| crystal | space group | case | functional | remark | result |
|---|---|---|---|---|---|
| pristine Ru(0001) | - | reaction [C11H19O2]* + HfCp(NMe2)3 → NMe2* + [C11H19O2]Hf(C5H5)(NMe2)2* (HfCp(NMe2)3 = (cyclopentadienyl)tris(dimethylamido)hafnium) at a full inhibitor layer of 2,2,6,6-tetramethyl-3,5-heptanedione (enol) (bound by Hthd → C11H19O2* + ½ H2; 1.9 per nm²), 1.57 nm² periodic slab, gas held at 10 Pa | transition-state theory on rev-vdW-DF2//r2SCAN+rVV10 | not checked against measurements; from a constrained structure, not a true saddle; the final products' energy is unknown; with estimated vibrations | log₁₀ of the net reaction rate per surface site (s⁻¹) at 150 °C, side reactions ignored -36.1; log₁₀ of the net reaction rate per surface site (s⁻¹) at 250 °C, side reactions ignored -30.5; log₁₀ of the net reaction rate per surface site (s⁻¹) at 350 °C, side reactions ignored -26.7 |
| an O vacancy with added NH near the interface of amorphous Al2O3 on amorphous InGaZnO4 | - | 0.2 Å into the amorphous InGaZnO4 from interface 1 | HISS | one site in one model; not checked against measurements | binding energy with respect to a gas-phase NH radical, positive when bound, with charge q = +1 before and after 3.47 eV; binding energy with respect to a gas-phase NH radical, positive when bound, with charge q = 0 before and after 4.49 eV; NH binding energy in the n-type limit (εF at the CBM of amorphous InGaZnO4, isolated-radical reference, positive means bound) 4.49 eV |
| gas-phase reaction Ba(Me-amd)2 + H2O → Ba(OH)(Me-amd) + HMe-amd | - | Me-amd: N,N'-dimethylacetamidinato | ωB97M(2)//PBE0-D3(BJ) | not checked against measurements; the saddle lies below the separated products; the reactants first form a complex; the barrier from the reactants' complex may be much higher | one-step activation enthalpy at 298 K relative to the separated reactants -70.7 kJ/mol |
| heavily doped Ge (Fd-3m) with P substituting for 0.781% of the host atoms (3.4×10²⁰ cm⁻³) | - | periodic arrangement of neutral dopant atoms, undoped bulk r2SCAN cell dimensions, without spin-orbit coupling, E_CBM evaluated at L | TASK on r2SCAN geometries | not checked against measurements | energy of the lowest split conduction-band-edge level in the doped crystal relative to the undoped edge -0.262 eV; spectral weight of the lowest level of the split conduction band edge 10 %; shift with doping of the next-to-lowest level of the split conduction band minimum (CBM) -0.044 eV; unfolded spectral weight of the second-lowest component of the split conduction band minimum 85 % |
| O vacancy holding two H in amorphous In-Ga-Zn oxide (In:Ga:Zn = 4:1:1) | - | 7 sites able to capture electrons sampled, EF − E_CBM = 0 | r²SCAN | a learned potential made the glass; not checked against measurements | proportion of sites with equilibrium charge state +2 100 % |
| amorphous InGaZnO_x (In/Ga/Zn molar ratio 10/1/1) | - | O atom (bonded to 3 In; to 4 In without the defect; 3.90 Å from the defect) at an O vacancy holding one H (charge -1; as H on metal; the missing O was bonded to 2 In and 1 Ga; nearest metals Ga at 2.0 Å, In at 2.7 Å, In at 3.0 Å, In at 3.1 Å and In at 3.4 Å) | HSE06 on r2SCAN geometries | such values missed their lab check; a learned potential made the glass; it may ionize in a larger cell; metals trap two of the electrons, and in HSE06 such forms are almost never as stable as charge +1; includes a lasting rearrangement of the glass | ¹⁷O quadrupole coupling constant (C_Q) 6.57 MHz |
| surface reaction MoCl4(ads) + Al(ads) → MoCl3(ads) + AlCl(ads) on Mo(110) | - | - | harmonic transition-state theory on rev-vdW-DF2 | this method missed its lab check on barriers; the saddle is only one stage's, and another may be higher; DFT didn't follow the whole path | 200 °C forward rate constant per site at unit coverages, log10(k/s⁻¹) 7.2; 300 °C forward rate constant per site at unit coverages, log10(k/s⁻¹) 8.2; 400 °C forward rate constant per site at unit coverages, log10(k/s⁻¹) 8.9; lg(k_rev/s⁻¹) at 300 °C, site-normalised, unit coverages 12.5 |
| Ge(O)H → GeO + H (gas phase) | - | - | B2GP-PLYP-D3(BJ)//ωB97X-D3(BJ) | not checked against measurements | D_0 0.41 eV |
| amorphous Al2O3 surface with an OH density of 7.2 nm⁻² | - | reaction O-H* + AlMe3 → O-AlMe2* + CH4 (AlMe3 = trimethylaluminium) at a full inhibitor layer of (dimethylamino)trimethylsilane (bound by SiMe3(NMe2) + H* → SiC3H9* + C2H7N; 2.7 per nm²), 1.11 nm² periodic slab, gas held at 10 Pa | transition-state theory on r2SCAN+rVV10 | not checked against measurements; one patch of a glass that a learned potential made; the slab has a lower form; with estimated vibrations | Arrhenius activation energy at 250 °C, relative to the adsorbed state 0.57 eV; log10 of the pre-exponential factor for the reaction from the adsorbed state in s⁻¹ at 250 °C 13.1; log10 k_fwd (k_fwd in s⁻¹, adsorbed reactant) at 250 °C 7.6; log10(k_rev/s⁻¹) at 250 °C -8.5; Arrhenius activation energy of the gaseous product's desorption step, 250 °C 0.05 eV; log₁₀ of the Arrhenius prefactor for desorption of the gaseous reaction product, in s⁻¹, at 250 °C 13.1 |
| amorphous HfO2 with 6.7 OH per nm² | - | reaction O-H* + Hf(NMe2)4 → O-Hf(NMe2)3* + HNMe2 (Hf(NMe2)4 = tetrakis(dimethylamido)hafnium) at a full inhibitor layer of butylphosphonic acid (bound by BuPO3H2 + OH* → PC4H10O3* + H2O; 3.3 per nm²), less one molecule per cell,, 1.19 nm² cell | ωB97M-V//r2SCAN+rVV10 | not checked against measurements; one patch of a glass that a learned potential made | ETS relative to the separated reactants -1.07 eV; activation energy Ea referenced to the adsorbed state 0.01 eV; TS energy on the inhibited surface relative to that on the uninhibited surface, each at its best site 1.06 eV |
| CH3CC(ads) → CH2CC(ads) + H(ads) on Si-terminated NiSi2(111) | - | - | r2SCAN+rVV10//rev-vdW-DF2 | not checked against measurements | reaction energy with each species adsorbed separately 0.09 eV |
| isolated neutral Cu–Bi diatomic system | - | zero of energy at infinitely separated atoms, lowest electronic state obtained | scalar-relativistic LDA | not checked against measurements | potential energy of interaction with the atoms 0.8 Å apart 515.3 eV; potential energy of interaction with the atoms 0.9 Å apart 317.8 eV; potential energy of interaction with the atoms 1 Å apart 198.1 eV |
| β-Si3N4(0001) surface terminated with 6.0 NH2 and 6.0 NH per nm² | - | band of the antisymmetric Si-N stretch of NH bonded to two Si (one mode per cell) at the reacting site after the step N-H* + SiMe3Cl → N-SiMe2Cl* + CH4, 1.5 nm² per periodic cell | GGA-PBEsol | the product may have lower forms | average length of the stretching bonds 1.715 angstrom |
| amorphous SiO2 surface with an OH density of 4.1 nm⁻² | - | reaction O-H* + MoOCl4 → O-MoOCl3* + HCl at a full inhibitor layer of butylphosphonic acid (bound by BuPO3H2 + OH* → PC4H10O3* + H2O; 3.4 per nm²), less one molecule per cell,, 1.45 nm² periodic slab, gas held at 10 Pa | transition-state theory on r2SCAN+rVV10 | not checked against measurements; one patch of a glass that a learned potential made; the slab has a lower form; with estimated vibrations | log₁₀ of the net reaction rate per surface site (s⁻¹) at 250 °C, side reactions ignored -8.1; log₁₀ of the net reaction rate per surface site (s⁻¹) at 400 °C, side reactions ignored -6.5; log₁₀ of the net reaction rate per surface site (s⁻¹) at 550 °C, side reactions ignored -5.5 |
| the aqueous oxidation of the Ge-H bond of GeH(GeH3)2-H (a cluster model of germanium) by Cl2 | - | 3 further explicit waters, etchant at 1 mol/L | r2SCAN-D4/SMD//B3LYP-D4 | this method missed its lab check | ΔG of the reactant complex vs. separated reactants (25 °C) 28.1 kJ/mol; ΔG(separated reactants → product complex) at 25 °C -270.4 kJ/mol |
| cubic RuAl | #221 | unsupported 1.94-nm-thick nanosheet with (100) faces, made, atomic layers: 13, termination: Al on both faces | RPBE on rescaled r2SCAN geometries | not checked against measurements | energy ΔE above the bulk crystal at T = 0 K with Al metal as the reservoir for atoms in excess of stoichiometry 0.052 eV per atom; excess energy per unit nominal surface area at 0 K with metallic aluminum as the reference for surplus atoms 0.59 J m-2 |
| monoclinic HfO2(001) film with TaC(001) top and bottom electrodes | - | Ta atom (bonded to 5 C at 2.05 to 2.31 Å; in the electrode's outer plane) in a stack | LAK ΔSCF on r2SCAN geometries | atoms' shifts narrowly missed their lab check; one small model of the interface | ΔEB(Ta 4f) relative to TaF5 vapor (solid referred to the Fermi level, vapor to the vacuum level) -12.10 eV; Ta 4f binding energy shift relative to the average peak position in the electrode interior -0.25 eV |
| fcc Ir Σ9 (221)[1-10] symmetrical tilt grain boundary containing P | - | interstitial occupancy, solute areal density of 1.13×10¹⁴ cm⁻² | LAK + Landauer transport | the same calculation in r2SCAN missed its lab check on pure metals' clean boundaries; may not be converged | segregation-induced change in GB specific resistance 0.029 fΩ m²; resistance-area product 0.703 fΩ m²; average electron reflection coefficient 57.5 %; Landauer conductance per unit area 0.8185 ×10¹⁵ S/m² |
| NiAl(110) at a terrace Cl density of 1.1 per nm² | - | etch step *NiCl + *Cl → NiCl2(g) (the Ni is an adatom, and takes Cl from the terrace), 0.92 nm² slab cell | r2SCAN+rVV10 | not checked against measurements | ΔEr to the lowest-energy adsorbed product found -0.23 eV |
| rutile TiO2 with 2 Lu for Ti and 1 O vacancy in 16 formula units | - | lowest arrangement found, stress-free, space group P1, the ideal rutile cell's axes a ≤ b | r2SCAN+rVV10 | this method missed its lab check; the rutile cell can't hold a distortion that may lower it; the cell is polar, so this may be a frozen ferroelectric's response; undoped rutile TiO2 comes out much too soft | frequency of the a-polarised soft phonon 141 cm^-1; b-axis soft-mode frequency 141 cm^-1; frequency of the soft mode polarized along c 51 cm^-1; relative weight of the soft mode in the phonon part of the permittivity (E ∥ a) 0.13; soft-mode fraction of the ionic dielectric constant along b 0.10; relative contribution of the soft mode to the lattice dielectric constant along c 0.57 |
| bare (110)-oriented surface of rutile-structured GeO2 | - | surface Ge atom (bonded to 5 O; 1.5 Å below the surface's top heavy atom; one of 6 alike) | r2SCAN ΔSCF on r2SCAN+rVV10 geometries | its lab check passed, but had no case like this; a 3p hole stands in for the 3d one | initial-state contribution to the Ge 3d5/2 core-level shift relative to the substrate peak 0.48 eV |
| SiH3I* → SiH3* + I* on the Si-terminated C54-TiSi2(111) surface | - | - | rev-vdW-DF2 | not checked against measurements; a pose with a barely broken bond is lower | reaction energy with each species adsorbed separately -0.71 eV |
| gas-phase reaction TiCl3(NHtBu) → TiCl3(NH2) + Me2C=CH2 | - | - | ωB97M(2)//PBE0-D3(BJ) | not checked against measurements | reaction enthalpy at 298 K 91.0 kJ/mol |
| gaseous butylphosphonic acid (BuPO3H2) | - | O atom (bonded to H and P; one of 2 alike), isolated molecule | HSE06 ΔSCF on r2SCAN+rVV10 geometries | - | O 1s photoelectron peak position on a vacuum-referenced binding-energy scale calibrated with one experimental line 539.46 eV; O 1s XPS peak shift in binding energy, referenced to O with 2 bonded H neighbours in H2O vapour -0.44 eV |
| one Zn atom filling a monovacancy 3.9 Å beneath the Pd(100) surface | - | - | r2SCAN+rVV10 on rescaled rev-vdW-DF2 geometries | the same calculation in rev-vdW-DF2 missed its lab check on pure metals | substitution energy of Zn for Pd relative to bulk Zn and bulk Pd -1.58 eV |
| heavily magnesium-doped InAs (F-43m, 1.1×10²¹ dopant atoms/cm³ on 6.25% of the indium sites) | - | neutral dopant repeated periodically, cell clamped at the dopant-free r2SCAN+rVV10 lattice, SO coupling ignored | TASK on r2SCAN geometries | not checked against measurements | Ω_cell × rms hole–dopant matrix element Mkk′ for k and k′ 0.73 Å⁻¹ apart at 0.26 eV from the band edge 19 eV Å³ |
| decomposition of adsorbed cyclo[CH2CH2CH2CHCH2CH2CHCH] to adsorbed 1,5-cyclooctadiene and adsorbed H on Rh(111) | - | cod: 1,5-cyclooctadiene | optB88-vdW//rev-vdW-DF2 | not checked against measurements | reaction energy with each species adsorbed separately -0.21 eV |
| gas-phase reaction TiCl3(NMe2) → TiHCl3 + MeN=CH2 | - | - | CCSD(T)//PBE0-D3(BJ) | not checked against measurements | reaction enthalpy at 298 K 240.8 kJ/mol |
| cubic Al3Zr | #221 | zirconium vacancy | PBEsol + transition-state theory with r2SCAN vibrations | the same calculation in r2SCAN missed its lab check on diffusion in compounds | log10 of the defect diffusion coefficient in cm²/s at 300 °C -29.3 |
| CH3CH2CH3 adsorbed on Si-terminated NbSi2(10-12) | - | - | optB88-vdW//rev-vdW-DF2 | the same calculation in rev-vdW-DF2 missed its lab check | surface binding energy of the adsorbate, Eb (negative if bound) -0.39 eV; ΔE_form (ref. CH4(g) and H2(g)) 0.95 eV |
| gas-phase DEA channel SeH(SiH3) + e⁻ → SeH⁻ + SiH3 | - | - | r2SCAN-D4//ωB97X-D3(BJ) | not checked against measurements | thermodynamic threshold (T = 0 K) 0.99 eV |
| gas-phase ion-pair formation e⁻ + SiH(OMe)2 → Si(OMe)2⁺ + H⁻ + e⁻ | - | - | ωB97M-V//ωB97X-D3(BJ) | not checked against measurements | thermodynamic threshold (T = 0 K) 9.39 eV |